Simulation summary

formula & space group & theory & result \\
\hline
YMg₂Pd₅ & I4/mmm, #139 & r²SCAN & plasma frequency 4.46 eV; root-mean-square Fermi velocity 6.68 ×10⁵ m/s; bulk resistivity × electron mean free path 17.1 ×10⁻¹⁶ Ω m²; lowest Drude plasma frequency 4.26 eV; ωp,max 4.83 eV; product of resistivity and electron mean free path along the most favourable axis 15.5 ×10⁻¹⁶ Ω m² \\
HfCu₃Si₂ & C2/m, #12 & r²SCAN & R at λ = 450 nm 50 %; R at λ = 550 nm 49 %; R at λ = 633 nm 49 %; R at λ = 650 nm 49 % \\
NdOCl & P4/nmm & r²SCAN shifted to the HSE06 gap & n∞ 1.99; high-frequency relative permittivity 3.95; refractive index n (λ = 589 nm) 2.02; long-wavelength Δn 0.038; Δn(589 nm) 0.040; Abbe number Vd 43 \\
Li₂AuSn & F4̄3m, #216 & r²SCAN & imaginary part of the interband dielectric function at 3 eV 9.8; imaginary part of the interband dielectric function at 5 eV 7.4 \\